Relaxed structures from a DFT study of these cases:
- a 2-atom Re cluster on bare wurtzite ZnO(10-10)
- a single Re adatom on bare wurtzite ZnO(10-10)
- a 3-atom Re cluster on bare wurtzite ZnO(10-10)
- a 4-atom Re cluster on bare wurtzite ZnO(10-10)
- a 5-atom Re cluster on bare wurtzite ZnO(10-10)
- a 6-atom Re cluster on bare wurtzite ZnO(10-10)

They can include metastable forms and reference structures, such as a clean host or a free molecule. Learned potentials proposed many of the starting structures, and made any amorphous part.

A slab (O64Re2Zn64, net moment 2 μB), relaxed in r2SCAN+rVV10 with the first 64 atoms held:
130
Lattice="12.9027 0 0 0 10.3924 0 0 0 27.8" pbc="T T F"
O 1.607 1.972 2
O 4.833 1.972 2
O 8.059 1.972 2
O 11.284 1.972 2
O 1.607 7.168 2
O 4.833 7.168 2
O 8.059 7.168 2
O 11.284 7.168 2
Zn 1.607 0.163 2.344
Zn 4.833 0.163 2.344
Zn 8.059 0.163 2.344
Zn 11.284 0.163 2.344
Zn 1.607 5.359 2.344
Zn 4.833 5.359 2.344
Zn 8.059 5.359 2.344
Zn 11.284 5.359 2.344
Zn 3.22 2.578 2.815
Zn 6.446 2.578 2.815
Zn 9.671 2.578 2.815
Zn 12.897 2.578 2.815
Zn 3.22 7.774 2.815
Zn 6.446 7.774 2.815
Zn 9.671 7.774 2.815
Zn 12.897 7.774 2.815
O 3.22 4.541 2.964
O 6.446 4.541 2.964
O 9.671 4.541 2.964
O 12.897 4.541 2.964
O 3.22 9.737 2.964
O 6.446 9.737 2.964
O 9.671 9.737 2.964
O 12.897 9.737 2.964
O 3.22 1.941 4.765
O 6.446 1.941 4.765
O 9.671 1.941 4.765
O 12.897 1.941 4.765
O 3.22 7.137 4.765
O 6.446 7.137 4.765
O 9.671 7.137 4.765
O 12.897 7.137 4.765
Zn 3.22 5.179 4.878
Zn 6.446 5.179 4.878
Zn 9.671 5.179 4.878
Zn 12.897 5.179 4.878
Zn 3.22 10.376 4.878
Zn 6.446 10.376 4.878
Zn 9.671 10.376 4.878
Zn 12.897 10.376 4.878
Zn 1.607 2.556 5.675
Zn 4.833 2.556 5.675
Zn 8.059 2.556 5.675
Zn 11.284 2.556 5.675
Zn 1.607 7.752 5.675
Zn 4.833 7.752 5.675
Zn 8.059 7.752 5.675
Zn 11.284 7.752 5.675
O 1.607 4.53 5.758
O 4.833 4.53 5.758
O 8.059 4.53 5.758
O 11.284 4.53 5.758
O 1.607 9.726 5.758
O 4.833 9.726 5.758
O 8.059 9.726 5.758
O 11.284 9.726 5.758
O 1.562 1.916 7.547
O 4.879 1.916 7.547
O 8.055 1.946 7.573
O 11.287 1.946 7.573
Zn 1.551 5.192 7.584
Zn 4.89 5.192 7.584
O 1.604 7.147 7.554
O 4.836 7.148 7.554
O 8.025 7.144 7.591
O 11.317 7.144 7.591
Zn 1.566 10.334 7.634
Zn 4.874 10.334 7.634
Zn 8.059 10.348 7.647
Zn 11.283 10.347 7.647
Zn 8.043 5.171 7.661
Zn 11.299 5.171 7.661
O 3.22 4.384 8.273
Zn 3.22 2.414 8.399
Zn 9.671 2.606 8.436
Zn 3.22 7.881 8.426
Zn 6.449 2.587 8.47
Zn 12.893 2.586 8.468
Zn 9.671 7.766 8.454
O 9.671 9.733 8.55
O 3.22 9.826 8.526
O 0.024 4.555 8.625
O 6.416 4.556 8.626
O 9.671 4.566 8.574
Zn 0.041 7.781 8.551
Zn 6.399 7.781 8.552
O 6.46 9.748 8.576
O 12.882 9.747 8.575
Zn 3.226 5.205 9.936
O 3.222 7.089 10.185
O 0.048 1.972 10.407
O 3.22 1.954 10.366
O 6.391 1.973 10.408
O 9.671 1.97 10.355
O 9.672 7.167 10.396
Zn 9.672 5.199 10.54
O 0.061 7.192 10.459
O 6.381 7.192 10.46
Zn 0.052 10.339 10.533
Zn 3.22 10.3 10.514
Zn 6.388 10.34 10.533
Zn 9.672 10.382 10.488
Zn 0.032 5.262 10.556
Zn 6.411 5.262 10.558
Zn 1.637 2.818 10.981
Zn 4.801 2.818 10.984
Zn 8.048 2.757 10.966
Zn 11.294 2.759 10.965
Zn 8.03 7.991 10.986
Zn 11.315 7.989 10.986
O 8.019 4.573 11.32
O 11.326 4.574 11.319
O 1.818 4.681 11.338
O 4.626 4.681 11.344
O 1.628 9.678 11.321
O 4.812 9.678 11.321
O 8.053 9.814 11.311
O 11.29 9.812 11.31
Zn 1.74 7.8 11.497
Zn 4.699 7.801 11.496
Re 3.219 5.894 12.494
Re 3.214 6.745 14.463

A slab (O64Re2Zn64, net moment 2 μB), relaxed in r2SCAN+rVV10 with the first 64 atoms held:
130
Lattice="12.9027 0 0 0 10.3924 0 0 0 27.8" pbc="T T F"
O 1.607 1.972 2
O 4.833 1.972 2
O 8.059 1.972 2
O 11.284 1.972 2
O 1.607 7.168 2
O 4.833 7.168 2
O 8.059 7.168 2
O 11.284 7.168 2
Zn 1.607 0.163 2.344
Zn 4.833 0.163 2.344
Zn 8.059 0.163 2.344
Zn 11.284 0.163 2.344
Zn 1.607 5.359 2.344
Zn 4.833 5.359 2.344
Zn 8.059 5.359 2.344
Zn 11.284 5.359 2.344
Zn 3.22 2.578 2.815
Zn 6.446 2.578 2.815
Zn 9.671 2.578 2.815
Zn 12.897 2.578 2.815
Zn 3.22 7.774 2.815
Zn 6.446 7.774 2.815
Zn 9.671 7.774 2.815
Zn 12.897 7.774 2.815
O 3.22 4.541 2.964
O 6.446 4.541 2.964
O 9.671 4.541 2.964
O 12.897 4.541 2.964
O 3.22 9.737 2.964
O 6.446 9.737 2.964
O 9.671 9.737 2.964
O 12.897 9.737 2.964
O 3.22 1.941 4.765
O 6.446 1.941 4.765
O 9.671 1.941 4.765
O 12.897 1.941 4.765
O 3.22 7.137 4.765
O 6.446 7.137 4.765
O 9.671 7.137 4.765
O 12.897 7.137 4.765
Zn 3.22 5.179 4.878
Zn 6.446 5.179 4.878
Zn 9.671 5.179 4.878
Zn 12.897 5.179 4.878
Zn 3.22 10.376 4.878
Zn 6.446 10.376 4.878
Zn 9.671 10.376 4.878
Zn 12.897 10.376 4.878
Zn 1.607 2.556 5.675
Zn 4.833 2.556 5.675
Zn 8.059 2.556 5.675
Zn 11.284 2.556 5.675
Zn 1.607 7.752 5.675
Zn 4.833 7.752 5.675
Zn 8.059 7.752 5.675
Zn 11.284 7.752 5.675
O 1.607 4.53 5.758
O 4.833 4.53 5.758
O 8.059 4.53 5.758
O 11.284 4.53 5.758
O 1.607 9.726 5.758
O 4.833 9.726 5.758
O 8.059 9.726 5.758
O 11.284 9.726 5.758
O 4.808 7.147 7.54
O 8.083 7.147 7.54
O 1.611 1.914 7.562
O 4.811 1.926 7.551
O 8.08 1.926 7.551
O 11.28 1.914 7.562
Zn 1.609 5.17 7.639
Zn 4.811 5.186 7.626
Zn 8.081 5.186 7.626
Zn 11.282 5.17 7.639
O 1.635 7.149 7.595
O 11.256 7.149 7.594
Zn 4.778 10.352 7.609
Zn 8.113 10.352 7.609
Zn 1.622 10.326 7.669
Zn 11.269 10.326 7.669
Zn 6.446 2.617 8.345
Zn 12.897 2.569 8.436
Zn 6.446 7.768 8.428
O 6.446 9.741 8.436
Zn 3.213 2.571 8.462
Zn 9.678 2.571 8.462
O 6.446 4.544 8.459
O 12.897 4.534 8.544
Zn 3.263 7.772 8.536
Zn 9.628 7.772 8.536
Zn 12.897 7.764 8.46
O 3.217 4.535 8.556
O 9.674 4.534 8.556
O 3.241 9.738 8.634
O 9.65 9.738 8.635
O 12.897 9.724 8.567
Zn 6.447 0.156 10.161
O 6.446 7.035 10.184
O 6.445 2.087 10.27
O 3.232 1.913 10.373
O 9.659 1.912 10.374
O 12.897 1.911 10.352
Zn 6.446 5.107 10.384
O 12.897 7.14 10.391
Zn 3.205 5.17 10.488
Zn 9.686 5.17 10.489
Zn 12.897 5.164 10.495
O 3.293 7.155 10.453
O 9.597 7.155 10.454
Zn 12.897 10.335 10.52
Zn 3.299 10.321 10.597
Zn 9.592 10.32 10.598
Zn 1.608 2.726 10.968
Zn 11.283 2.726 10.968
Zn 4.812 2.777 11.005
Zn 8.079 2.776 11.006
Zn 1.633 7.924 11.014
Zn 11.257 7.924 11.014
O 1.604 4.54 11.305
O 11.287 4.541 11.305
O 4.839 4.605 11.322
O 8.052 4.603 11.322
O 1.636 9.747 11.327
O 11.255 9.747 11.328
Zn 4.942 7.47 11.433
Zn 7.949 7.472 11.433
O 5.027 10.092 11.459
O 7.864 10.091 11.46
Re 6.444 9.139 12.539
Re 6.441 8.29 14.524

A slab (O64Re2Zn64), relaxed in r2SCAN+rVV10 with the first 64 atoms held:
130
Lattice="12.9027 0 0 0 10.3924 0 0 0 27.8" pbc="T T F"
O 1.607 1.972 2
O 4.833 1.972 2
O 8.059 1.972 2
O 11.284 1.972 2
O 1.607 7.168 2
O 4.833 7.168 2
O 8.059 7.168 2
O 11.284 7.168 2
Zn 1.607 0.163 2.344
Zn 4.833 0.163 2.344
Zn 8.059 0.163 2.344
Zn 11.284 0.163 2.344
Zn 1.607 5.359 2.344
Zn 4.833 5.359 2.344
Zn 8.059 5.359 2.344
Zn 11.284 5.359 2.344
Zn 3.22 2.578 2.815
Zn 6.446 2.578 2.815
Zn 9.671 2.578 2.815
Zn 12.897 2.578 2.815
Zn 3.22 7.774 2.815
Zn 6.446 7.774 2.815
Zn 9.671 7.774 2.815
Zn 12.897 7.774 2.815
O 3.22 4.541 2.964
O 6.446 4.541 2.964
O 9.671 4.541 2.964
O 12.897 4.541 2.964
O 3.22 9.737 2.964
O 6.446 9.737 2.964
O 9.671 9.737 2.964
O 12.897 9.737 2.964
O 3.22 1.941 4.765
O 6.446 1.941 4.765
O 9.671 1.941 4.765
O 12.897 1.941 4.765
O 3.22 7.137 4.765
O 6.446 7.137 4.765
O 9.671 7.137 4.765
O 12.897 7.137 4.765
Zn 3.22 5.179 4.878
Zn 6.446 5.179 4.878
Zn 9.671 5.179 4.878
Zn 12.897 5.179 4.878
Zn 3.22 10.376 4.878
Zn 6.446 10.376 4.878
Zn 9.671 10.376 4.878
Zn 12.897 10.376 4.878
Zn 1.607 2.556 5.675
Zn 4.833 2.556 5.675
Zn 8.059 2.556 5.675
Zn 11.284 2.556 5.675
Zn 1.607 7.752 5.675
Zn 4.833 7.752 5.675
Zn 8.059 7.752 5.675
Zn 11.284 7.752 5.675
O 1.607 4.53 5.758
O 4.833 4.53 5.758
O 8.059 4.53 5.758
O 11.284 4.53 5.758
O 1.607 9.726 5.758
O 4.833 9.726 5.758
O 8.059 9.726 5.758
O 11.284 9.726 5.758
O 8.071 7.085 7.537
O 11.347 7.101 7.49
O 1.583 1.936 7.579
O 4.827 1.918 7.566
O 8.097 1.97 7.591
O 11.286 1.959 7.553
Zn 8.053 5.111 7.649
Zn 11.239 5.147 7.619
Zn 1.569 5.174 7.646
Zn 4.793 5.163 7.633
O 1.598 7.138 7.562
O 4.859 7.132 7.574
Zn 4.842 10.323 7.65
Zn 8.059 10.385 7.636
Zn 11.328 10.383 7.625
Zn 1.615 10.341 7.652
Zn 9.703 7.913 8.189
Zn 3.21 2.582 8.434
Zn 6.444 2.537 8.456
Zn 12.871 2.501 8.539
O 6.411 4.497 8.504
O 12.853 4.486 8.54
Zn 3.222 7.743 8.456
Zn 6.496 7.751 8.495
Zn 12.868 7.807 8.512
O 3.228 9.71 8.549
O 6.47 9.713 8.529
O 9.696 9.8 8.513
Zn 9.727 2.481 8.571
O 3.18 4.543 8.574
O 12.9 9.769 8.575
O 9.661 4.499 8.671
O 10.126 7.036 9.854
O 3.206 1.941 10.35
Zn 12.513 5.219 10.296
O 0.137 7.086 10.318
O 6.492 1.828 10.378
O 9.835 1.77 10.45
Zn 6.354 5.144 10.409
O 3.272 7.11 10.388
O 6.5 7.079 10.381
O 12.761 1.929 10.459
Zn 3.216 5.152 10.514
Zn 6.578 10.201 10.51
Zn 3.26 10.353 10.486
Re 9.619 5.471 10.584
Zn 9.816 10.116 10.56
Zn 12.813 10.298 10.58
Zn 8.172 2.499 10.915
O 8.085 4.391 10.948
Zn 1.541 2.628 10.969
Zn 4.87 2.646 10.979
Zn 4.901 7.933 10.977
Zn 1.65 7.994 10.963
O 8.158 9.427 11.219
O 4.829 4.468 11.304
Zn 8.25 7.562 11.325
O 1.629 9.806 11.302
O 4.884 9.754 11.285
Zn 11.236 2.901 11.393
O 1.6 4.481 11.38
O 11.358 9.366 11.359
Zn 11.477 7.508 11.723
Zn 0.299 5.011 12.644
Re 10.732 5.127 12.623
O 9.826 5.087 14.065

A slab (O64Re2Zn64, net moment 2 μB), relaxed in PBEsol with the first 64 atoms held:
130
Lattice="12.9027 0 0 0 10.3924 0 0 0 27.8" pbc="T T F"
O 1.607 1.972 2
O 4.833 1.972 2
O 8.059 1.972 2
O 11.284 1.972 2
O 1.607 7.168 2
O 4.833 7.168 2
O 8.059 7.168 2
O 11.284 7.168 2
Zn 1.607 0.163 2.344
Zn 4.833 0.163 2.344
Zn 8.059 0.163 2.344
Zn 11.284 0.163 2.344
Zn 1.607 5.359 2.344
Zn 4.833 5.359 2.344
Zn 8.059 5.359 2.344
Zn 11.284 5.359 2.344
Zn 3.22 2.578 2.815
Zn 6.446 2.578 2.815
Zn 9.671 2.578 2.815
Zn 12.897 2.578 2.815
Zn 3.22 7.774 2.815
Zn 6.446 7.774 2.815
Zn 9.671 7.774 2.815
Zn 12.897 7.774 2.815
O 3.22 4.541 2.964
O 6.446 4.541 2.964
O 9.671 4.541 2.964
O 12.897 4.541 2.964
O 3.22 9.737 2.964
O 6.446 9.737 2.964
O 9.671 9.737 2.964
O 12.897 9.737 2.964
O 3.22 1.941 4.765
O 6.446 1.941 4.765
O 9.671 1.941 4.765
O 12.897 1.941 4.765
O 3.22 7.137 4.765
O 6.446 7.137 4.765
O 9.671 7.137 4.765
O 12.897 7.137 4.765
Zn 3.22 5.179 4.878
Zn 6.446 5.179 4.878
Zn 9.671 5.179 4.878
Zn 12.897 5.179 4.878
Zn 3.22 10.376 4.878
Zn 6.446 10.376 4.878
Zn 9.671 10.376 4.878
Zn 12.897 10.376 4.878
Zn 1.607 2.556 5.675
Zn 4.833 2.556 5.675
Zn 8.059 2.556 5.675
Zn 11.284 2.556 5.675
Zn 1.607 7.752 5.675
Zn 4.833 7.752 5.675
Zn 8.059 7.752 5.675
Zn 11.284 7.752 5.675
O 1.607 4.53 5.758
O 4.833 4.53 5.758
O 8.059 4.53 5.758
O 11.284 4.53 5.758
O 1.607 9.726 5.758
O 4.833 9.726 5.758
O 8.059 9.726 5.758
O 11.284 9.726 5.758
O 1.598 7.127 7.542
O 11.261 7.122 7.527
O 4.838 1.933 7.575
O 8.083 1.944 7.579
O 1.602 1.957 7.582
O 11.275 1.957 7.564
Zn 1.63 5.169 7.631
Zn 11.27 5.165 7.598
O 4.804 7.125 7.58
O 8.074 7.129 7.572
Zn 1.627 10.368 7.635
Zn 11.245 10.375 7.63
Zn 4.833 5.154 7.655
Zn 8.079 5.159 7.651
Zn 4.836 10.336 7.651
Zn 8.056 10.35 7.652
Zn 12.874 7.899 8.352
Zn 3.224 2.549 8.474
Zn 9.692 2.549 8.528
Zn 12.873 2.478 8.525
Zn 6.462 2.582 8.454
O 0.009 4.467 8.507
Zn 6.444 7.746 8.457
Zn 3.171 7.767 8.507
Zn 9.704 7.797 8.499
O 12.886 9.843 8.524
O 3.204 4.521 8.622
O 6.457 4.544 8.568
O 9.707 4.527 8.591
O 3.218 9.731 8.553
O 6.446 9.714 8.557
O 9.666 9.757 8.57
O 12.794 7.229 10.13
Zn 12.565 5.328 10.16
O 3.198 1.884 10.399
O 6.479 1.927 10.368
O 9.758 1.878 10.427
O 3.167 7.099 10.397
O 6.422 7.11 10.392
O 9.645 7.179 10.368
O 12.84 1.879 10.471
Zn 6.526 5.145 10.534
Zn 3.373 5.186 10.501
Zn 9.718 5.251 10.467
Zn 12.839 10.149 10.54
Zn 3.145 10.253 10.529
Zn 6.442 10.347 10.505
Zn 9.738 10.242 10.567
Zn 1.565 2.603 11.037
Zn 4.838 2.686 10.98
Zn 8.12 2.692 10.989
Zn 4.786 7.952 10.957
Zn 8.036 7.976 10.986
O 8.175 4.519 11.302
Zn 1.42 7.66 11.332
O 1.573 9.553 11.295
O 4.817 9.763 11.316
Zn 11.276 2.575 11.369
O 4.915 4.495 11.356
O 11.275 9.529 11.395
O 8.05 9.785 11.351
Zn 11.32 7.613 11.565
O 1.93 4.326 11.783
Re 11.648 5.024 12.428
Re 0.889 5.521 12.759
O 10.987 3.475 13.097

A slab (O64Re2Zn64, net moment 2 μB), relaxed in rev-vdW-DF2 with the first 64 atoms held:
130
Lattice="12.9027 0 0 0 10.3924 0 0 0 27.8" pbc="T T F"
O 1.607 1.972 2
O 4.833 1.972 2
O 8.059 1.972 2
O 11.284 1.972 2
O 1.607 7.168 2
O 4.833 7.168 2
O 8.059 7.168 2
O 11.284 7.168 2
Zn 1.607 0.163 2.344
Zn 4.833 0.163 2.344
Zn 8.059 0.163 2.344
Zn 11.284 0.163 2.344
Zn 1.607 5.359 2.344
Zn 4.833 5.359 2.344
Zn 8.059 5.359 2.344
Zn 11.284 5.359 2.344
Zn 3.22 2.578 2.815
Zn 6.446 2.578 2.815
Zn 9.671 2.578 2.815
Zn 12.897 2.578 2.815
Zn 3.22 7.774 2.815
Zn 6.446 7.774 2.815
Zn 9.671 7.774 2.815
Zn 12.897 7.774 2.815
O 3.22 4.541 2.964
O 6.446 4.541 2.964
O 9.671 4.541 2.964
O 12.897 4.541 2.964
O 3.22 9.737 2.964
O 6.446 9.737 2.964
O 9.671 9.737 2.964
O 12.897 9.737 2.964
O 3.22 1.941 4.765
O 6.446 1.941 4.765
O 9.671 1.941 4.765
O 12.897 1.941 4.765
O 3.22 7.137 4.765
O 6.446 7.137 4.765
O 9.671 7.137 4.765
O 12.897 7.137 4.765
Zn 3.22 5.179 4.878
Zn 6.446 5.179 4.878
Zn 9.671 5.179 4.878
Zn 12.897 5.179 4.878
Zn 3.22 10.376 4.878
Zn 6.446 10.376 4.878
Zn 9.671 10.376 4.878
Zn 12.897 10.376 4.878
Zn 1.607 2.556 5.675
Zn 4.833 2.556 5.675
Zn 8.059 2.556 5.675
Zn 11.284 2.556 5.675
Zn 1.607 7.752 5.675
Zn 4.833 7.752 5.675
Zn 8.059 7.752 5.675
Zn 11.284 7.752 5.675
O 1.607 4.53 5.758
O 4.833 4.53 5.758
O 8.059 4.53 5.758
O 11.284 4.53 5.758
O 1.607 9.726 5.758
O 4.833 9.726 5.758
O 8.059 9.726 5.758
O 11.284 9.726 5.758
O 4.839 1.933 7.587
O 8.052 1.933 7.587
O 1.617 1.954 7.587
O 11.274 1.954 7.587
O 1.602 7.128 7.569
O 4.81 7.135 7.603
O 8.081 7.135 7.603
O 11.289 7.128 7.569
Zn 1.607 5.16 7.651
Zn 4.834 5.156 7.672
Zn 8.057 5.157 7.672
Zn 11.284 5.16 7.651
Zn 4.841 10.328 7.67
Zn 8.05 10.328 7.671
Zn 1.632 10.352 7.654
Zn 11.259 10.352 7.654
Zn 3.233 2.547 8.516
Zn 9.659 2.548 8.516
Zn 12.897 2.511 8.519
Zn 6.446 2.574 8.512
Zn 6.446 7.74 8.521
Zn 12.897 7.842 8.494
O 3.201 4.529 8.645
O 9.69 4.529 8.645
O 12.897 4.502 8.635
Zn 3.173 7.763 8.572
Zn 9.718 7.763 8.572
O 3.226 9.742 8.611
O 6.446 9.72 8.623
O 9.665 9.742 8.611
O 12.897 9.811 8.563
O 6.446 4.549 8.651
O 12.897 7.263 10.333
O 6.446 1.927 10.442
Zn 12.897 5.352 10.39
O 3.235 1.903 10.451
O 9.657 1.903 10.451
O 12.897 1.874 10.457
Zn 3.299 5.209 10.529
Zn 9.592 5.209 10.529
O 3.177 7.143 10.477
O 6.446 7.121 10.472
O 9.714 7.143 10.478
Zn 6.446 5.154 10.642
Zn 12.897 10.188 10.561
Zn 3.196 10.267 10.592
Zn 6.446 10.332 10.588
Zn 9.696 10.267 10.592
Zn 4.839 2.71 11.139
Zn 8.052 2.71 11.139
Zn 4.804 7.934 11.123
Zn 8.087 7.934 11.123
Zn 1.61 2.567 11.153
Zn 11.282 2.566 11.153
O 1.605 9.697 11.449
O 11.286 9.697 11.449
O 4.811 4.537 11.498
O 8.081 4.537 11.498
O 4.837 9.763 11.461
O 8.055 9.763 11.462
O 1.603 4.463 11.553
O 11.288 4.462 11.554
Zn 1.524 7.803 11.658
Zn 11.368 7.803 11.659
Re 1.073 5.663 13.024
Re 11.819 5.663 13.024

A slab (O64Re2Zn64, net moment 1.9 μB), relaxed in PBEsol with the first 64 atoms held:
130
Lattice="12.9027 0 0 0 10.3924 0 0 0 27.8" pbc="T T F"
O 1.607 1.972 2
O 4.833 1.972 2
O 8.059 1.972 2
O 11.284 1.972 2
O 1.607 7.168 2
O 4.833 7.168 2
O 8.059 7.168 2
O 11.284 7.168 2
Zn 1.607 0.163 2.344
Zn 4.833 0.163 2.344
Zn 8.059 0.163 2.344
Zn 11.284 0.163 2.344
Zn 1.607 5.359 2.344
Zn 4.833 5.359 2.344
Zn 8.059 5.359 2.344
Zn 11.284 5.359 2.344
Zn 3.22 2.578 2.815
Zn 6.446 2.578 2.815
Zn 9.671 2.578 2.815
Zn 12.897 2.578 2.815
Zn 3.22 7.774 2.815
Zn 6.446 7.774 2.815
Zn 9.671 7.774 2.815
Zn 12.897 7.774 2.815
O 3.22 4.541 2.964
O 6.446 4.541 2.964
O 9.671 4.541 2.964
O 12.897 4.541 2.964
O 3.22 9.737 2.964
O 6.446 9.737 2.964
O 9.671 9.737 2.964
O 12.897 9.737 2.964
O 3.22 1.941 4.765
O 6.446 1.941 4.765
O 9.671 1.941 4.765
O 12.897 1.941 4.765
O 3.22 7.137 4.765
O 6.446 7.137 4.765
O 9.671 7.137 4.765
O 12.897 7.137 4.765
Zn 3.22 5.179 4.878
Zn 6.446 5.179 4.878
Zn 9.671 5.179 4.878
Zn 12.897 5.179 4.878
Zn 3.22 10.376 4.878
Zn 6.446 10.376 4.878
Zn 9.671 10.376 4.878
Zn 12.897 10.376 4.878
Zn 1.607 2.556 5.675
Zn 4.833 2.556 5.675
Zn 8.059 2.556 5.675
Zn 11.284 2.556 5.675
Zn 1.607 7.752 5.675
Zn 4.833 7.752 5.675
Zn 8.059 7.752 5.675
Zn 11.284 7.752 5.675
O 1.607 4.53 5.758
O 4.833 4.53 5.758
O 8.059 4.53 5.758
O 11.284 4.53 5.758
O 1.607 9.726 5.758
O 4.833 9.726 5.758
O 8.059 9.726 5.758
O 11.284 9.726 5.758
O 1.556 1.907 7.557
O 4.885 1.907 7.556
O 8.057 1.956 7.581
O 11.286 1.956 7.581
Zn 1.521 5.21 7.564
Zn 4.921 5.21 7.564
O 1.612 7.165 7.596
O 4.827 7.165 7.596
O 8.023 7.152 7.606
O 11.318 7.152 7.606
Zn 1.576 10.323 7.637
Zn 4.866 10.322 7.637
Zn 8.064 10.36 7.641
Zn 11.279 10.36 7.641
Zn 8.057 5.176 7.654
Zn 11.285 5.176 7.654
O 3.221 4.383 8.191
Zn 3.221 2.412 8.38
Zn 6.453 2.603 8.471
Zn 9.671 2.61 8.454
Zn 12.89 2.603 8.471
Zn 3.22 7.845 8.498
Zn 9.67 7.792 8.455
O 0.018 4.579 8.639
O 6.422 4.579 8.642
O 9.671 4.575 8.598
Zn 0.026 7.804 8.561
Zn 6.412 7.803 8.563
O 3.221 9.79 8.57
O 6.464 9.764 8.594
O 9.672 9.757 8.575
O 12.879 9.765 8.593
Zn 3.219 5.105 9.862
O 3.217 6.997 10.323
O 0.015 2.016 10.424
O 3.222 2.013 10.374
O 6.425 2.015 10.424
O 9.672 1.992 10.39
O 9.669 7.186 10.405
Zn 0.006 0.008 10.524
Zn 6.435 0.007 10.525
Zn 9.672 0.016 10.518
Zn 0.003 5.295 10.542
Zn 6.438 5.296 10.545
O 0.078 7.236 10.511
O 6.358 7.237 10.512
Zn 3.221 10.365 10.515
Zn 9.671 5.224 10.552
Zn 1.616 2.826 10.992
Zn 4.826 2.828 10.993
Zn 8.069 2.827 10.985
Zn 11.274 2.829 10.986
Zn 8.043 8.023 10.994
Zn 11.294 8.022 10.993
O 8.021 4.635 11.374
O 11.322 4.637 11.373
O 1.796 4.711 11.37
O 4.646 4.712 11.374
O 1.611 9.824 11.351
O 4.831 9.822 11.352
O 8.058 9.835 11.36
O 11.287 9.834 11.36
Zn 1.623 7.964 11.559
Zn 4.809 7.964 11.564
Re 3.221 5.973 12.251
Re 3.211 7.499 13.697

A slab (O64Re2Zn64, net moment 0.1 μB), relaxed in rev-vdW-DF2 with the first 64 atoms held:
130
Lattice="12.9027 0 0 0 10.3924 0 0 0 27.8" pbc="T T F"
O 1.607 1.972 2
O 4.833 1.972 2
O 8.059 1.972 2
O 11.284 1.972 2
O 1.607 7.168 2
O 4.833 7.168 2
O 8.059 7.168 2
O 11.284 7.168 2
Zn 1.607 0.163 2.344
Zn 4.833 0.163 2.344
Zn 8.059 0.163 2.344
Zn 11.284 0.163 2.344
Zn 1.607 5.359 2.344
Zn 4.833 5.359 2.344
Zn 8.059 5.359 2.344
Zn 11.284 5.359 2.344
Zn 3.22 2.578 2.815
Zn 6.446 2.578 2.815
Zn 9.671 2.578 2.815
Zn 12.897 2.578 2.815
Zn 3.22 7.774 2.815
Zn 6.446 7.774 2.815
Zn 9.671 7.774 2.815
Zn 12.897 7.774 2.815
O 3.22 4.541 2.964
O 6.446 4.541 2.964
O 9.671 4.541 2.964
O 12.897 4.541 2.964
O 3.22 9.737 2.964
O 6.446 9.737 2.964
O 9.671 9.737 2.964
O 12.897 9.737 2.964
O 3.22 1.941 4.765
O 6.446 1.941 4.765
O 9.671 1.941 4.765
O 12.897 1.941 4.765
O 3.22 7.137 4.765
O 6.446 7.137 4.765
O 9.671 7.137 4.765
O 12.897 7.137 4.765
Zn 3.22 5.179 4.878
Zn 6.446 5.179 4.878
Zn 9.671 5.179 4.878
Zn 12.897 5.179 4.878
Zn 3.22 10.376 4.878
Zn 6.446 10.376 4.878
Zn 9.671 10.376 4.878
Zn 12.897 10.376 4.878
Zn 1.607 2.556 5.675
Zn 4.833 2.556 5.675
Zn 8.059 2.556 5.675
Zn 11.284 2.556 5.675
Zn 1.607 7.752 5.675
Zn 4.833 7.752 5.675
Zn 8.059 7.752 5.675
Zn 11.284 7.752 5.675
O 1.607 4.53 5.758
O 4.833 4.53 5.758
O 8.059 4.53 5.758
O 11.284 4.53 5.758
O 1.607 9.726 5.758
O 4.833 9.726 5.758
O 8.059 9.726 5.758
O 11.284 9.726 5.758
O 8.056 1.928 7.592
O 11.287 1.929 7.592
O 1.581 1.983 7.597
O 4.859 1.983 7.597
Zn 1.547 5.163 7.621
Zn 4.895 5.164 7.62
O 1.596 7.134 7.569
O 4.845 7.134 7.568
O 8.023 7.12 7.623
O 11.318 7.12 7.623
Zn 1.542 10.388 7.638
Zn 4.898 10.387 7.638
Zn 8.048 5.138 7.696
Zn 11.293 5.138 7.696
Zn 8.066 10.32 7.672
Zn 11.277 10.321 7.672
Zn 3.22 7.958 8.328
Zn 3.22 2.522 8.515
Zn 9.671 2.537 8.523
Zn 6.469 2.574 8.539
Zn 12.874 2.575 8.539
O 3.221 4.523 8.51
Zn 9.671 7.732 8.521
O 3.22 9.904 8.515
O 9.671 4.517 8.647
Zn 0.039 7.73 8.617
Zn 6.4 7.73 8.62
O 6.453 9.709 8.619
O 9.671 9.71 8.625
O 12.889 9.708 8.617
O 0.029 4.556 8.743
O 6.41 4.556 8.744
Zn 3.226 5.59 10.06
O 3.223 7.459 10.196
O 3.22 1.938 10.453
O 6.497 1.887 10.45
O 9.672 1.879 10.458
O 12.847 1.888 10.451
O 9.671 7.093 10.471
Zn 3.221 10.233 10.504
Zn 9.671 5.124 10.62
O 0.123 7.097 10.573
O 6.316 7.097 10.575
Zn 6.456 10.256 10.583
Zn 9.671 10.28 10.604
Zn 12.885 10.257 10.58
Zn 6.449 5.153 10.703
Zn 12.895 5.151 10.702
Zn 8.014 7.852 11.148
Zn 11.328 7.853 11.148
Zn 1.567 2.451 11.225
Zn 4.874 2.452 11.219
Zn 8.09 2.699 11.165
Zn 11.255 2.699 11.165
O 1.612 9.801 11.447
O 8.056 4.523 11.521
O 11.286 4.523 11.521
O 8.062 9.686 11.468
O 11.28 9.687 11.467
O 4.827 9.801 11.452
Zn 1.73 7.874 11.584
Zn 4.707 7.875 11.588
O 1.475 4.241 12.012
O 4.97 4.235 12.019
Re 3.222 4.84 12.451
Re 3.215 6.779 13.421
